Calculated properties

formula  symmetry  case  functional  remark  result
In2Cu2Sn3  I4/mmm  on the lattice of In2Au2Sn3  DFT-HSE06  -  density of states within about 0.2 eV of the Fermi energy 0.408 states/eV per atom
CsPo  F-43m  -  TASK  -  density of states within about 0.2 eV of the Fermi energy 6.352 states/eV per atom; mean Fermi velocity ⟨vF⟩ 0.364 10⁵ m/s
Ir₃CuAl₆  P3m1  lattice fixed to that of Ni₃CuAl₆  rMS-RPBEl  -  density of states within about 0.2 eV of the Fermi energy 0.374 states/eV per atom
AgSb₂PSe₂  I-4m2  lattice fixed to that of AgIn₂PSe₂  vdW-DF-cx  -  density of states within about 0.2 eV of the Fermi energy 0.409 states/eV per atom
V5Ir  Cmmm  -1.5% biaxial strain in the (100) plane  DFT-PBEsol  -  density of states within about 0.2 eV of the Fermi energy 0.739 states/eV per atom; total energy per atom referenced to zero strain 6.941 meV per atom; avg. in-plane stress (+ = tension) -5.871 GPa
VCo2Si3  R3m  +1.5% uniaxial strain along [0001]  DFT-PBEsol  -  density of states within about 0.2 eV of the Fermi energy 0.410 states/eV per atom; total energy per atom referenced to zero strain 2.260 meV per atom; uniaxial stress σ (positive in tension) 3.980 GPa
NbHf₂SiC₄  P3m1  -  DFT-PBEsol  -  density of states within about 0.2 eV of the Fermi energy 0.407 states/eV per atom
Au₂CuIn  Fm-3m  -  optB88-vdW  -  density of states within about 0.2 eV of the Fermi energy 0.268 states/eV per atom; mean Fermi velocity ⟨vF⟩ 13.16 10⁵ m/s
Ta₂Au₃  I4/mmm  -  DFT-PBEsol  -  density of states within about 0.2 eV of the Fermi energy 0.582 states/eV per atom
NaSn₂As₂  R-3m  -  DFT-r2SCAN  -  density of states within about 0.2 eV of the Fermi energy 0.298 states/eV per atom
Zr₂Ti₄GeAs₂  Amm2  at a pressure of 1.5 GPa  BEEF-vdW  -  density of states within about 0.2 eV of the Fermi energy 0.524 states/eV per atom
In₂Au₄SbP  I4/mmm  -  DFT-HSE06  doubtful  density of states within about 0.2 eV of the Fermi energy 0.299 states/eV per atom
BaAu  Pm-3m  -  r2SCAN+D3(BJ)  -  density of states within about 0.2 eV of the Fermi energy 0.801 states/eV per atom; mean Fermi velocity ⟨vF⟩ 6.276 10⁵ m/s
YRu3AlBi  P-6m2  -  AM05  -  density of states within about 0.2 eV of the Fermi energy 1.069 states/eV per atom; maximum local spin moment 0.000 μB
ScNi₂InN  P4/mmm  -  DFT-r2SCAN  -  density of states within about 0.2 eV of the Fermi energy 0.606 states/eV per atom; GH 56.24 GPa; isotropic Young's modulus in the Voigt–Reuss–Hill (VRH) scheme 149.5 GPa; C11 200.8 GPa; C12 134.7 GPa; C13 74.14 GPa
Pd5Pt4  C2/m  on the lattice of Pd5Au4  DFT-r2SCAN  -  density of states within about 0.2 eV of the Fermi energy 1.984 states/eV per atom
MoCl3  Pm-3m  -  DFT (LDA)  -  density of states within about 0.2 eV of the Fermi energy 1.034 states/eV per atom; mean Fermi velocity ⟨vF⟩ 4.339 10⁵ m/s
HfSnS₃Se  Cm  uniaxially strained by -2.4% along [010], zero transverse strain  r2SCAN+D3(BJ)  -  density of states within about 0.2 eV of the Fermi energy 0.071 states/eV per atom; total energy per atom referenced to zero strain 6.335 meV per atom; uniaxial stress σ (positive in tension) -3.405 GPa
UNiP2  P4/nmm  +1.5% biaxial strain in the (001) plane, other dimensions held  DFT (LDA)  -  density of states within about 0.2 eV of the Fermi energy 1.400 states/eV per atom; spin polarization near EF 65.28 %; maximum local spin moment 1.002 μB
Ta₂Nb₂C₅  Cm  biaxially strained by +1.2% in the (001) plane  TM  -  density of states within about 0.2 eV of the Fermi energy 0.389 states/eV per atom
Ni₅GaP  P4/mmm  biaxially strained by +2% in the (100) plane  r2SCAN+SOC  -  density of states within about 0.2 eV of the Fermi energy 0.186 states/eV per atom; total energy per atom referenced to zero strain 8.236 meV per atom; avg. in-plane stress (+ = tension) 5.574 GPa
C  I4/mmm  -  HSE06+D3(BJ)  -  density of states within about 0.2 eV of the Fermi energy 0.305 states/eV per atom; mean Fermi velocity ⟨vF⟩ 9.310 10⁵ m/s
HfTiMoPd  P4mm  -  DFT-r2SCAN  -  density of states within about 0.2 eV of the Fermi energy 0.626 states/eV per atom; mean Fermi velocity ⟨vF⟩ 3.970 10⁵ m/s
RuPt₄NiSi₄  Amm2  +0.5% strain applied along the [100] axis  DFT-r2SCAN  -  density of states within about 0.2 eV of the Fermi energy 0.461 states/eV per atom; total energy per atom referenced to zero strain 0.256 meV per atom; uniaxial stress σ (positive in tension) 1.070 GPa
Lu₂Mo₂C₃  C2/m  (001) biaxial strain, ε∥ = +1.5%, ε⊥ = 0  WC  -  density of states within about 0.2 eV of the Fermi energy 0.329 states/eV per atom
Sb₃S₄  C2/m  -  r2SCAN+rVV10  -  density of states within about 0.2 eV of the Fermi energy 0.153 states/eV per atom
Ca₃Y  Cmmm  at a pressure of 6 GPa  optB88-vdW  -  density of states within about 0.2 eV of the Fermi energy 1.530 states/eV per atom; mean Fermi velocity ⟨vF⟩ 1.648 10⁵ m/s
Ag₂Cu₃In₅  P3m1  -  AM05  doubtful  density of states within about 0.2 eV of the Fermi energy 0.334 states/eV per atom
VReSe₃Te  Pm  -  mTASK  -  density of states within about 0.2 eV of the Fermi energy 0.236 states/eV per atom
Ti₃MoCo₂Si₃  Amm2  biaxially strained by +2% in the (001) plane  DFT-r2SCAN  -  density of states within about 0.2 eV of the Fermi energy 0.583 states/eV per atom; total energy per atom referenced to zero strain 11.46 meV per atom; avg. in-plane stress (+ = tension) 6.536 GPa
FeRhNi2  P4/mmm  -  r2SCAN+SOC  -  density of states within about 0.2 eV of the Fermi energy 0.528 states/eV per atom; maximum local spin moment 3.237 μB; maximum on-site orbital magnetic moment (absolute value) 0.048 μB
CoCu  P-3m1  -  DFT (LDA)  -  density of states within about 0.2 eV of the Fermi energy 0.763 states/eV per atom; spin polarization near EF -52.35 %; maximum local spin moment 1.585 μB; magnetocrystalline anisotropy energy E_MCA (positive favors an easy axis) 0.023 meV per atom; magnetocrystalline anisotropy constant K (K > 0 for an easy axis) 0.353 MJ/m³; orbital magnetic moment μL of the most magnetic species 0.077 μB